First-principles data

With HSE06, we obtain for Sn3GeO6 (R3) (remark: doubtful: it includes the strain energy of another functional's geometry) a mixing enthalpy with respect to R-3 Sn2O3 and R-3 Ge2O3 of 46.53 meV atom⁻¹.